{"compound": "nickel aluminum antimonide (Ni₁₅Al₄Sb)", "space_group": "P4/mmm", "method": "r2SCAN meta-GGA", "net spin moment [Bohr magnetons per atom]": 0.0}
{"compound": "rubidium silver manganese chloride (RbAgMnCl₅)", "space_group": "C2/c", "method": "r2SCAN+U+rVV10", "net spin moment [Bohr magnetons per atom]": 0.0}
{"compound": "intermetallic Sc₂Zn₂Ga", "space_group": "C2/m", "method": "r2SCAN meta-GGA", "net spin moment [Bohr magnetons per atom]": 0.0}
{"compound": "intermetallic MoFeNiRh", "space_group": "I4̄m2", "method": "r2SCAN meta-GGA", "net spin moment [Bohr magnetons per atom]": 0.7}